{"formula": "Hg3As4O12I2", "sg": "P-1", "case": "(001) surface", "xc": "r2SCAN+rVV10", "surface energy γ [J/m²]": 0.11}
{"formula": "InCd₂Au₄", "sg": "I4/mmm", "case": "H interstitial (Hᵢ)", "xc": "r2SCAN meta-GGA", "binding energy E_b of one inserted H atom [eV]": -0.65, "relaxation volume of one H interstitial [Å³]": 10.3, "H-induced change in net cell magnetic moment (one atom added) [μ_B]": 0.00}
{"formula": "Ga₄ScY", "sg": "Imm2", "xc": "r2SCAN meta-GGA", "calculated bandgap energy [eV]": 0.00}
{"formula": "PbTlHf₅B₈", "sg": "P3m1", "xc": "r2SCAN meta-GGA", "atomic volume [Å^3/atom]": 12.8}
{"formula": "gallium(III) phosphate", "sg": "P2/c", "case": "carriers: electrons", "xc": "HSE06 with spin-orbit coupling where it matters, at 300 K", "n-type DOS effective mass m_d* at the HSE06 level [m₀]": 0.51}
{"formula": "Rh₅FeSm₂B₂", "sg": "P4/mbm", "xc": "r2SCAN meta-GGA", "bulk modulus K [GPa]": 179}
{"formula": "gamma-molybdenum monocarbide (202̄1)", "sg": "P6̄m2", "xc": "DFT-LDA", "surface energy γ [J/m²]": 3.81}
{"formula": "AlBe₃N₃", "sg": "R3m", "xc": "r2SCAN meta-GGA", "atomic volume [Å^3/atom]": 7.2}
{"formula": "Al₄CaSrTe₈", "sg": "P422", "xc": "r2SCAN+rVV10", "volumetric mass density [g/cm^3]": 4.62, "energy above the convex hull of competing phases [meV/atom]": 21, "E_coh per atom [eV per atom]": 3.72}
{"formula": "Ti3Mn2Si3", "sg": "P63/mcm", "xc": "r2SCAN meta-GGA", "magnetic moment per atom [Bohr magnetons per atom]": 0.42}
{"formula": "Ac2RuRhGe2", "sg": "P-4m2", "xc": "DFT (PBEsol)", "volumetric mass density [g/cm^3]": 9.71, "N(E_F) [per eV per atom]": 0.39}
{"formula": "Ag₃Pt (213)", "sg": "I4/mmm", "xc": "r2SCAN meta-GGA", "WF [eV]": 4.57}
{"formula": "MnInReO7", "sg": "P-3", "xc": "r2SCAN+U+rVV10", "remark": "the magnetic order is undecided", "maximum magnetic moment on an individual atom [μ_B]": 2.61, "magnetisation μ_0M [T]": 0.27, "lowest energy among non-FM spin configurations, referenced to FM [meV per magnetic atom]": 0.0}
{"formula": "ReV₃Hf₂ (101̄2)", "sg": "P6₃/mmc", "xc": "r2SCAN meta-GGA", "surface energy γ [J/m²]": 2.82}
{"formula": "AlGaBe₂SbAsTe₂", "sg": "P2₁", "case": "H interstitial (Hᵢ)", "xc": "the study of a defect (r2SCAN+rVV10, against HSE06's band edges)", "defect formation energy (DFE) with E_F at the center of the band gap, under defect-favoring growth conditions [eV]": 1.40}
{"formula": "TiSc₂N₃", "sg": "P3̄m1", "xc": "r2SCAN meta-GGA", "volumetric mass density [g/cm^3]": 4.68, "energy above the convex hull of competing phases [meV/atom]": 1, "E_coh per atom [eV per atom]": 6.62, "N(E_F) [per eV per atom]": 0.22}